Computed values

4H-SiC (space group P63mc), Be on Si's site, 4H polytype, charge 0, spin 1, on the hexagonal site of Si, about Cs symmetry, nucleus: Si with 4 C at 1.87 to 1.90 Å, 1.87 Å from the atom with the most spin, mean of 2 alike, the higher in isotropic coupling's size of 2 such / DD-PBE0 on HSE06 geometries / net spin within the atom's Voronoi cell 0.008 electrons
monoclinic hafnia, strontium incorporated on the hafnium sublattice paired with tantalum incorporated on the hafnium sublattice, charge -2, spin 1/2, about C1 symmetry, nucleus: Hf with 7 O at 2.07 to 2.26 Å, 3.41 Å from the atom with the most spin / HSE / net spin within the atom's Voronoi cell 0.009 electrons / d-orbital spin population in the atom's PAW sphere 0.009 electrons